DFT results

Within r2SCAN+rVV10, tetragonal K2Sc2Bi2S (space group I4/mmm) is found to have a ratio of absorption cross-section to particle volume for a small sphere suspended in water at wavelengths of 400 to 700 nm of 14 μm²/μm³ and a ratio of absorption cross-section to particle volume for a small sphere suspended in water at wavelengths of 700 to 1350 nm of 4.2 μm²/μm³. Within r2SCAN meta-GGA, tetragonal Y5As4S (space group I4/m) is found to have a ratio of absorption cross-section to particle volume for a small sphere suspended in water at wavelengths of 400 to 700 nm of 10 μm²/μm³ and a ratio of absorption cross-section to particle volume for a small sphere suspended in water at wavelengths of 700 to 1350 nm of 10 μm²/μm³. cubic La4O3N (space group Pm-3m) was studied in r2SCAN meta-GGA, where its ratio of absorption cross-section to particle volume for a small sphere suspended in water at wavelengths of 400 to 700 nm equals 52 μm²/μm³ and its ratio of absorption cross-section to particle volume for a small sphere suspended in water at wavelengths of 700 to 1350 nm equals 5.3 μm²/μm³. tetragonal BaIrZn2In (space group P4/mmm) was studied in r2SCAN meta-GGA, where its ratio of absorption cross-section to particle volume for a small sphere suspended in water at wavelengths of 400 to 700 nm equals 10 μm²/μm³ and its ratio of absorption cross-section to particle volume for a small sphere suspended in water at wavelengths of 700 to 1350 nm equals 4.4 μm²/μm³.